Computed values

We ran r²SCAN on K2NiF4-type dicalcium silicate (T = 300 K) and found that its Λ_median of heat-carrying phonons is 36 nm, its median group velocity of heat-carrying phonons is 4.8 km/s and its median lifetime of heat-carrying phonons is 6.8 ps. We ran r2SCAN+rVV10 on Y₂SiCl₂ (P3̄m1, No. 164) (T = 600 K) and found that its Λ_median of heat-carrying phonons is 16 nm, its median group velocity of heat-carrying phonons is 2.5 km/s and its median lifetime of heat-carrying phonons is 6.4 ps. When NaFeO2 (Pna21) (at 300 K) is calculated with r2SCAN+U, the Λ_median of heat-carrying phonons is 42 nm, the median group velocity of heat-carrying phonons is 2.8 km/s and the median lifetime of heat-carrying phonons is 13 ps. We ran r²SCAN on MoO3 (P63) (at 600 K) and found that its Λ_median of heat-carrying phonons is 15 nm, its median group velocity of heat-carrying phonons is 3.2 km/s and its median lifetime of heat-carrying phonons is 4.1 ps. When BiMgO(PO4) (P21/c) (at 300 K) is calculated with r²SCAN, the Λ_median of heat-carrying phonons is 43 nm, the median group velocity of heat-carrying phonons is 2.7 km/s and the median lifetime of heat-carrying phonons is 14 ps. We ran r²SCAN on Sr₃V₂H₂O₅ (Immm, No. 71) (T = 300 K) and found that its Λ_median of heat-carrying phonons is 44 nm, its median group velocity of heat-carrying phonons is 3.7 km/s and its median lifetime of heat-carrying phonons is 13 ps. When Cr₂O(PO₄) (C2/c, No. 15) (T = 300 K) is calculated with r2SCAN+U, the Λ_median of heat-carrying phonons is 16 nm, the median group velocity of heat-carrying phonons is 3.6 km/s and the median lifetime of heat-carrying phonons is 4.4 ps. When Rb₂LuScS₄ (P3̄m1, No. 164) (T = 600 K) is calculated with r2SCAN+rVV10, the Λ_median of heat-carrying phonons is 9.9 nm, the median group velocity of heat-carrying phonons is 2.2 km/s and the median lifetime of heat-carrying phonons is 5.2 ps.